hydroxylated monoclinic HfO2(-111), with 2.3 terminal OH and 2.3 bridging OH per nm², reaction O-H* + Hf(NMe2)4 → O-Hf(NMe2)3* + HNMe2 (Hf(NMe2)4 = tetrakis(dimethylamido)hafnium) at a full inhibitor layer of (dimethylamino)trimethylsilane (bound by SiMe3(NMe2) + H* → SiC3H9* + C2H7N; 3.1 per nm²), 1.31 nm² cell, gas at 10 Pa
functional: transition-state theory on r2SCAN+rVV10
remark: not checked against measurements; from a constrained structure, not a true saddle; with estimated vibrations
log10 of the surface reaction rate constant relative to the adsorbed state, k in s⁻¹, T = 250 °C: -35.6

amorphous MoO3 with 4.1 OH/nm² (model of the native oxide on Mo), reaction O-H* + Ru(EtCp)2 → O-Ru(EtCp)* + EtCpH (Ru(EtCp)2 = bis(ethylcyclopentadienyl)ruthenium) at a full inhibitor layer of ethanol (bound by EtOH + OH* → C2H5O* + H2O; 3.4 per nm²), less one molecule per cell,, 1.46 nm² cell, gas at 10 Pa
functional: transition-state theory on rev-vdW-DF2//r2SCAN+rVV10
remark: not checked against measurements; from a constrained structure, not a true saddle; one patch of a glass that a learned potential made; the adsorbed precursor is ionized, so this holds only at about one per cell; with estimated vibrations
log10 of the surface reaction rate constant relative to the adsorbed state, k in s⁻¹, T = 250 °C: -1.2

bare TiSi2(001) in the C54 phase, reaction Si-[C3H9Si]* + Hf(NMe2)4 → Si-Hf(NMe2)3* + [C3H9Si]NMe2* (Hf(NMe2)4 = tetrakis(dimethylamido)hafnium) at a full inhibitor layer of (dimethylamino)trimethylsilane (bound by SiMe3(NMe2) → SiC3H9* + C2H6N*; 1.3 per nm²), 1.57 nm² cell, gas at 10 Pa
functional: transition-state theory on rev-vdW-DF2//r2SCAN+rVV10
remark: not checked against measurements; the slab has a lower form; with estimated vibrations
log10 of the surface reaction rate constant relative to the adsorbed state, k in s⁻¹, T = 250 °C: -10.2

OH- and NH-terminated β-Si3N4(0001) (6.0 OH/nm², 6.0 NH/nm²), reaction O-[C4H12NSi]* + MoCl5 → O-MoCl4* + [C4H12NSi]Cl at a full inhibitor layer of bis(dimethylamino)dimethylsilane (bound by SiMe2(NMe2)2 + H* → SiC4H12N* + C2H7N; 2.0 per nm²), 1.50 nm² cell, gas at 10 Pa
functional: transition-state theory on HSE06-D3(BJ)//r2SCAN+rVV10
remark: not checked against measurements; an unconfirmed saddle; its electronic state is in doubt; the slab has a lower form; with estimated vibrations
log10 of the surface reaction rate constant relative to the adsorbed state, k in s⁻¹, T = 400 °C: -15.8